At the PET-OMat-S (machine-learned potential) level, rhombohedral Fe$_2$RuMn$_3$Ni$_2$ (R3m, no. 160) shows a Hill-averaged shear modulus G$_H$ of 85.30 GPa, a VRH Young's modulus of 211.3 GPa, a second-order elastic constant C$_{11}$ of 282.0 GPa, a second-order elastic constant C$_{12}$ of 75.50 GPa, a second-order elastic constant C$_{13}$ of 44.15 GPa and a second-order elastic constant C$_{33}$ of 320.2 GPa.
According to r2SCAN meta-GGA, rhombohedral Ce$_2$Rh$_3$Al (R$\bar{3}$m, no. 166) (remark: doubtful: a missing or small moment may come from starting with too little spin, or none) has a Hill-averaged shear modulus G$_H$ of 41.23 GPa, a VRH Young's modulus of 112.6 GPa, a second-order elastic constant C$_{11}$ of 227.9 GPa, a second-order elastic constant C$_{12}$ of 64.45 GPa, a second-order elastic constant C$_{13}$ of 104.0 GPa and a second-order elastic constant C$_{33}$ of 264.0 GPa.
According to MACE-MPA-0 (machine-learned potential), Pd4Cu5 (I4/mmm) has a Hill-averaged shear modulus G$_H$ of 48.25 GPa, a VRH Young's modulus of 130.3 GPa, a second-order elastic constant C$_{11}$ of 216.7 GPa, a second-order elastic constant C$_{12}$ of 86.15 GPa, a second-order elastic constant C$_{13}$ of 132.3 GPa and a second-order elastic constant C$_{33}$ of 167.5 GPa.
According to SevenNet-l3i5 (machine-learned potential), cubic AgNi$_4$Sn (F$\bar{4}$3m, no. 216) has a Hill-averaged shear modulus G$_H$ of 43.28 GPa, a VRH Young's modulus of 119.6 GPa, a second-order elastic constant C$_{11}$ of 212.9 GPa, a second-order elastic constant C$_{12}$ of 145.1 GPa, a second-order elastic constant C$_{44}$ of 50.95 GPa and a Voigt-Reuss-Hill Poisson ratio ν$_{VRH}$ of 0.381.
At the MACE-MPA-0 (machine-learned potential) level, monoclinic La$_2$Nb$_2$O$_7$ (C2/m, no. 12) shows a Hill-averaged shear modulus G$_H$ of 17.18 GPa, a VRH Young's modulus of 47.84 GPa, a Voigt-Reuss-Hill Poisson ratio ν$_{VRH}$ of 0.392, an isotropic aggregate V$_P$ of 4.503 km/s, a polycrystalline transverse sound velocity of 1.898 km/s and an elastic-constant Debye temperature T$_D$ of 242.8 K.
According to GFN1-xTB (tight binding), cubic ordered Al$_{0.5}$Ga$_{0.5}$P$_{0.25}$As$_{0.75}$ (F$\bar{4}$3m, no. 216) has a Hill-averaged shear modulus G$_H$ of 31.61 GPa, a VRH Young's modulus of 81.31 GPa, a second-order elastic constant C$_{11}$ of 92.14 GPa, a second-order elastic constant C$_{12}$ of 49.05 GPa, a second-order elastic constant C$_{44}$ of 40.86 GPa and a Voigt-Reuss-Hill Poisson ratio ν$_{VRH}$ of 0.286.
According to EAM (force field), orthorhombic Fe$_3$Pt (Immm, no. 71) has a Hill-averaged shear modulus G$_H$ of 92.98 GPa, a VRH Young's modulus of 247.8 GPa, a Voigt-Reuss-Hill Poisson ratio ν$_{VRH}$ of 0.333, an isotropic aggregate V$_P$ of 5.333 km/s, a polycrystalline transverse sound velocity of 2.672 km/s and an elastic-constant Debye temperature T$_D$ of 394.6 K.
At the SOGGA11 level, Hg3ZnSe4 (Amm2) shows a Hill-averaged shear modulus G$_H$ of 17.49 GPa, a VRH Young's modulus of 45.34 GPa, a Voigt-Reuss-Hill Poisson ratio ν$_{VRH}$ of 0.296, an isotropic aggregate V$_P$ of 3.000 km/s and a polycrystalline transverse sound velocity of 1.615 km/s.
According to SevenNet-l3i5 (machine-learned potential), trigonal WNb$_3$C$_2$N$_2$ (P3m1, no. 156) has a Hill-averaged shear modulus G$_H$ of 144.0 GPa, a VRH Young's modulus of 370.3 GPa, a second-order elastic constant C$_{11}$ of 452.6 GPa, a second-order elastic constant C$_{12}$ of 192.4 GPa, a second-order elastic constant C$_{13}$ of 164.4 GPa and a second-order elastic constant C$_{33}$ of 668.5 GPa.
According to SevenNet-0 (machine-learned potential), monoclinic Ir$_3$AgCu$_4$ (Cm, no. 8) has a Hill-averaged shear modulus G$_H$ of 49.43 GPa, a VRH Young's modulus of 136.0 GPa, a Voigt-Reuss-Hill Poisson ratio ν$_{VRH}$ of 0.375, an isotropic aggregate V$_P$ of 4.196 km/s, a polycrystalline transverse sound velocity of 1.874 km/s and an elastic-constant Debye temperature T$_D$ of 262.2 K.
According to PET-OMat-S (machine-learned potential), tetragonal Hf$_3$B$_2$ (P4/mbm, no. 127) (using the Ta$_3$B$_2$ cell parameters) has a Hill-averaged shear modulus G$_H$ of 111.6 GPa, a VRH Young's modulus of 290.9 GPa, a second-order elastic constant C$_{11}$ of 402.9 GPa, a second-order elastic constant C$_{12}$ of 162.6 GPa, a second-order elastic constant C$_{13}$ of 203.9 GPa and a second-order elastic constant C$_{33}$ of 291.9 GPa.
At the PET-OMat-S (machine-learned potential) level, ZrTiFe2Ir2Ga2 (P-4m2) shows a Hill-averaged shear modulus G$_H$ of 90.64 GPa, a VRH Young's modulus of 235.0 GPa, a second-order elastic constant C$_{11}$ of 315.9 GPa, a second-order elastic constant C$_{12}$ of 120.8 GPa, a second-order elastic constant C$_{13}$ of 140.0 GPa and a second-order elastic constant C$_{33}$ of 298.0 GPa.
According to SevenNet-0 (machine-learned potential), KCaHf2O6 (Cmmm) has a Hill-averaged shear modulus G$_H$ of 70.10 GPa, a VRH Young's modulus of 178.2 GPa, a Voigt-Reuss-Hill Poisson ratio ν$_{VRH}$ of 0.271, an isotropic aggregate V$_P$ of 5.921 km/s, a polycrystalline transverse sound velocity of 3.319 km/s and an elastic-constant Debye temperature T$_D$ of 457.6 K.
According to SevenNet-0 (machine-learned potential), monoclinic Zr$_2$PdSi$_2$ (C2/m, no. 12) has a Hill-averaged shear modulus G$_H$ of 42.62 GPa, a VRH Young's modulus of 116.5 GPa, a Voigt-Reuss-Hill Poisson ratio ν$_{VRH}$ of 0.367, an isotropic aggregate V$_P$ of 5.555 km/s, a polycrystalline transverse sound velocity of 2.543 km/s and an elastic-constant Debye temperature T$_D$ of 329.4 K.
At the MACE-MPA-0 (machine-learned potential) level, RuCo2IrRh2Al6 (Fmm2) shows a Hill-averaged shear modulus G$_H$ of 116.3 GPa, a VRH Young's modulus of 293.8 GPa, a maximum zone-centre phonon frequency ω$_{max}$ of the modelled cell of 384.8 1/cm, an energy difference ΔE with respect to the Pmm2 arrangement having 33% dissimilar-atom pairs of 1.629 meV/atom, a Voigt-Reuss-Hill Poisson ratio ν$_{VRH}$ of 0.264 and an isotropic aggregate V$_P$ of 6.600 km/s.
According to MACE-MPA-0 (machine-learned potential), BaBi2O4 (Fd-3m) has a Hill-averaged shear modulus G$_H$ of 26.47 GPa, a VRH Young's modulus of 72.14 GPa, a second-order elastic constant C$_{11}$ of 111.0 GPa, a second-order elastic constant C$_{12}$ of 75.80 GPa, a second-order elastic constant C$_{44}$ of 34.82 GPa and a Voigt-Reuss-Hill Poisson ratio ν$_{VRH}$ of 0.363.
At the r2SCAN meta-GGA level, TlSiP (R3m) shows a Hill-averaged shear modulus G$_H$ of 36.99 GPa, a VRH Young's modulus of 93.11 GPa, a second-order elastic constant C$_{11}$ of 113.0 GPa, a second-order elastic constant C$_{12}$ of 40.47 GPa, a second-order elastic constant C$_{13}$ of 31.45 GPa and a second-order elastic constant C$_{33}$ of 147.9 GPa.
At the PET-OMAD-S (machine-learned potential) level, tetragonal Zr$_2$Pt$_2$GaBi (I$\bar{4}$2d, no. 122) shows a Hill-averaged shear modulus G$_H$ of 59.21 GPa, a VRH Young's modulus of 155.0 GPa, a second-order elastic constant C$_{11}$ of 201.8 GPa, a second-order elastic constant C$_{12}$ of 103.2 GPa, a second-order elastic constant C$_{13}$ of 101.0 GPa and a second-order elastic constant C$_{33}$ of 200.4 GPa.
According to SevenNet-0+D3(BJ) (machine-learned potential), Ca2ZnO3 (P-3m1) has a Hill-averaged shear modulus G$_H$ of 37.26 GPa, a VRH Young's modulus of 101.7 GPa, a second-order elastic constant C$_{11}$ of 187.4 GPa, a second-order elastic constant C$_{12}$ of 110.1 GPa, a second-order elastic constant C$_{13}$ of 81.73 GPa and a second-order elastic constant C$_{33}$ of 210.9 GPa.
At the N12 level, rhombohedral BaSrPBr (R3m, no. 160) shows a Hill-averaged shear modulus G$_H$ of 17.14 GPa, a VRH Young's modulus of 43.15 GPa, a second-order elastic constant C$_{11}$ of 58.18 GPa, a second-order elastic constant C$_{12}$ of 18.15 GPa and a second-order elastic constant C$_{13}$ of 18.34 GPa.
According to MACE-MPA-0 (machine-learned potential), LiZn2AlO4 (I-42m) has a Hill-averaged shear modulus G$_H$ of 49.77 GPa, a VRH Young's modulus of 130.4 GPa, a second-order elastic constant C$_{11}$ of 148.0 GPa, a second-order elastic constant C$_{12}$ of 89.90 GPa, a second-order elastic constant C$_{13}$ of 101.6 GPa and a second-order elastic constant C$_{33}$ of 147.1 GPa.
According to PET-MAD-S 1.6 (machine-learned potential), orthorhombic ordered Hg$_{0.5}$Mg$_{0.25}$Zn$_{0.25}$Se (Aem2, no. 39) has a Hill-averaged shear modulus G$_H$ of 17.74 GPa, a VRH Young's modulus of 47.55 GPa, a maximum zone-centre phonon frequency ω$_{max}$ of the modelled cell of 291.2 1/cm, a relative energy vs. I$\bar{4}$ ordering of -2.015 meV/atom, a Voigt-Reuss-Hill Poisson ratio ν$_{VRH}$ of 0.341 and an isotropic aggregate V$_P$ of 3.435 km/s.
According to EAM (force field), tetragonal Co$_5$Al (P4/mmm, no. 123) (remark: doubtful: it relaxed to a cell whose proportions differ from the given one's by over 8%) has a Hill-averaged shear modulus G$_H$ of 47.03 GPa, a VRH Young's modulus of 125.4 GPa, a second-order elastic constant C$_{11}$ of 198.3 GPa, a second-order elastic constant C$_{12}$ of 57.49 GPa, a second-order elastic constant C$_{13}$ of 115.1 GPa and a second-order elastic constant C$_{33}$ of 162.7 GPa.
According to SevenNet-0 (machine-learned potential), Y2BiTe (Fd-3m) has a Hill-averaged shear modulus G$_H$ of 13.57 GPa, a VRH Young's modulus of 37.66 GPa, a maximum zone-centre phonon frequency ω$_{max}$ of the modelled cell of 133.9 1/cm, a relative energy vs. R$\bar{3}$m ordering of 1.175 meV/atom and a Voigt-Reuss-Hill Poisson ratio ν$_{VRH}$ of 0.388.